Q: What does r²SCAN give for aluminum fluoride in P4_2/mnm, tetragonal?
A: The magnetization M is 0.00 μB/atom.

Task: estimate the r2SCAN+rVV10 result for NiMo3Te4 in P-1, triclinic.
Answer: magnetization M 0.00 μB/atom

Task: estimate the r2SCAN+U result for Fe3ScO6 in Cm, monoclinic.
Answer: magnetization M 0.00 μB/atom

Q: What does r2SCAN+D4 give for Bi2Se3 in P21/c?
A: The magnetization M is 0.00 μB/atom.